Calculated properties

C on Si's site near the interface of nitrided SiO2 on the polar faces of 4H-SiC, 1.1 Å into the 4H-SiC from interface 2, the C face, (000-1), of 4H-SiC against nitrided SiO2, at a site bonded to 2 C + 2 N; r2SCAN (remark: one site in one model; shallow levels aren't counted; includes a wider rearrangement of the stack; its rebonding leaves an atom further out short of a bond); stable charge state in the p-type limit (EF at the top of the 4H-SiC valence band) 2 e; q at EF = E_CBM (4H-SiC) -2 e